Pb3TeSe2 (space group C2/c) by r2SCAN+rVV10 -> energy above the convex hull 16 meV atom⁻¹, E_coh 3.46 eV atom⁻¹, crystallographic density Dx 8.18 g/cm^3, formation energy per atom including spin-orbit coupling -0.493 eV atom⁻¹
MnBO₃ (space group P2₁/m) by HSE06 -> calculated Eg^dir 2.97 eV
Ca2Ru2Si2B (space group C2/m) by r2SCAN -> reflectance at 450 nm 45 %, reflectance at 550 nm 40 %, reflectance at 633 nm 45 %, reflectance at 650 nm 45 %
Nb14MoSn (space group P4/mmm) by r2SCAN -> free-carrier plasma frequency 5.10 eV, root mean square (RMS) electron velocity on the Fermi surface 3.92 ×10⁵ m/s, ρλ 8.07 ×10⁻¹⁶ Ω m², lowest Drude plasma frequency 5.05 eV, largest intraband plasma frequency 5.19 eV, resistivity–mean free path product along the best axis 7.54 ×10⁻¹⁶ Ω m²
AgGeTaO5 (space group C2/c) by r2SCAN -> DOS effective mass md* of the conduction band 0.63 m_e, NC (300 K) 1.3e+19 cm^-3, ΔE to next CB 0.17 eV, hole mass 7.2 m_e, density of states effective mass of holes 12 m_e, 300 K effective density of valence-band states NV 1e+21 cm^-3
ScZrN (space group P6̄m2) by r2SCAN -> modulus of rigidity (G) 67.7 GPa, Young's modulus E 172 GPa, Poisson ratio 0.27, crystallographic density Dx 5.22 g/cm^3, incompressibility K 123 GPa, Ranganathan–Ostoja-Starzewski anisotropy index 1.7
TaCo4Ga3 (space group I4/mmm) by r2SCAN -> modulus of the Co atomic spin moment with SO coupling 0.84 μB, total spin magnetization with SOC 2.70 μB per formula unit
alumotantite (AlTaO₄) by r2SCAN -> unsigned quadrupole coupling constant (QCC) of Ta 869 MHz, max. NQR freq. (Ta) 180 MHz
Na₆HgF₈ (space group Fm3̄m) by r2SCAN -> EFG Vzz (Na) 0.174 ×10²¹ V/m², EFG asymmetry parameter η at the Na site 0.49, unsigned quadrupole coupling constant (QCC) of Na 0.437 MHz, max. NQR freq. (Na) 0.227 MHz, EFG Vzz (Hg) 0.00 ×10²¹ V/m²
La₂MoN₃ (space group Immm) by r2SCAN -> reflectance at 450 nm 32 %, reflectance at 550 nm 39 %, reflectance at 633 nm 47 %, reflectance at 650 nm 47 %
Zr₂PbC (space group P6₃/mmc) by r2SCAN -> lightness (L*) 77, CIE 1976 a* coordinate -3, CIELAB b* 3, CIELAB chroma 4
Ba₃CeSe₇ (space group Imm2) by r2SCAN+rVV10 -> DOS effective mass md* of the conduction band 26 m_e, NC (300 K) 3.2e+21 cm^-3, ΔE to next CB 0.00 eV, hole mass 2.2 m_e, density of states effective mass of holes 6.0 m_e, 300 K effective density of valence-band states NV 3.7e+20 cm^-3